ordered Sr0.5Ca0.5Mg4Ge3 in I4/mmm; DFT-r2SCAN; formation energy per atom: -0.4 eV per atom
FeCo3Al2 in P4/mmm; HSEsol; density of states within about 0.4 eV of the Fermi energy: 0.167 states/eV per atom; spin polarization near the Fermi level: 32.21 %; maximum spin magnetic moment on a single atom: 3.228 μ_B
PtNi2B in Cmcm, (010) surface, 8.3 Å thick layer; DFT-r2SCAN; vacuum work function: 5.2 eV
ZrNi2Si2 in I4/mmm, Cu atom occupying a Ni lattice site (CuNi), 1-in-10 replacement; DFT-HSE06; energy of substitution: 0.8 eV
ilmenite-type calcium stannate, Lu atom occupying a Ca lattice site (LuCa), 1-in-8 replacement; DFT-PBEsol; energy of substitution: 0.0 eV
corundum (alumina), Au atom occupying an Al lattice site (AuAl), 1-in-16 replacement; DFT-r2SCAN; calculated widest band gap in the vicinity of the Fermi level: 3.292 eV; calculated E_gap (HOMO-LUMO): 1.272 eV [experimental value: undoped Al2O3 (α, R-3c): band gap 8.7 eV (single crystal)]
Na2Tl3Br5 in C2/m; DFT-r2SCAN; calculated E_g: 2.9 eV
TaNb2W3 in P4/mmm, (110) surface, 9.1 Å film; r2SCAN+SOC; vacuum work function: 4.7 eV
BeZnSe2 in P-4m2, neutral Be self-interstitial (Be_i), 32 atoms/cell; DFT-HSE06; calculated widest band gap in the vicinity of the Fermi level: 1.532 eV; calculated E_gap (HOMO-LUMO): 1.153 eV
Ti6ZnAs2 in P31m, neutral Ti-on-Zn antisite, 54-atom cell; DFT-PBEsol; density of states within about 0.4 eV of the Fermi energy: 0.804 states/eV per atom
LuScCF2 in C2/m; BEEF-vdW; G_VRH: 47.62 GPa; Young's modulus (Voigt–Reuss–Hill average): 111.9 GPa; maximum phonon frequency at Γ (simulation cell): 615.4 cm⁻¹; ν_H: 0.175; speed of sound (longitudinal, polycrystalline): 4.379 km s⁻¹; transverse elastic wave velocity in the polycrystal: 2.748 km s⁻¹
HfTa2NbN4 in P3m1, (11-20) surface, 7.5 Å thick layer; DFT (LDA); vacuum work function: 3.9 eV
AuBiAs in P2_13, (001) surface, 6.6 Å thick layer; r2SCAN+rVV10; IP: 4.7 eV
TiNbCN in I41md, Sb substituting for Nb, 1 in 8; DFT-r2SCAN; density of states within about 0.4 eV of the Fermi energy: 0.321 states/eV per atom
MnFe5CoNi in Immm, neutral Ni-on-Co antisite, 32-atom cell, from the pure elements; PET-OMat-S (machine-learned potential); defect formation enthalpy ΔH_f: 0.3 eV
ordered MoSSe0.5Te0.5 in C2/m, two-dimensional crystal, 3 monolayers; r2SCAN+rVV10 (remark: doubtful); IP: 4.8 eV